DFT results

* MgO, Mn substituting for Mg, charge 0, spin 5/2, about Oh symmetry, nucleus: Mg with 6 O at 2.06 to 2.11 Å, 4.22 Å from the atom with the most spin, mean of 6 alike: r²SCAN on HSE06 geometries ²⁵Mg quadrupolar coupling constant C_Q -1.97 MHz, atomic spin population (Voronoi partitioning) 0.004 electrons
* AlN, complex formed by Ga substituting for Al and Mg substituting for Al, charge 0, spin 1/2, about Cs symmetry, nucleus: Mg with 4 N at 1.99 to 2.24 Å, part of the defect, 2.24 Å from the atom with the most spin: PBEsol on HSE06 geometries ²⁵Mg quadrupolar coupling constant C_Q 17.5 MHz, atomic spin population (Voronoi partitioning) 0.018 electrons